tetragonal ordered Ga0.6Al0.4As0.6Sb0.4 (#119) (at p = 1.5 GPa) was studied in PBE, where its change in cell volume equals -2.530 %.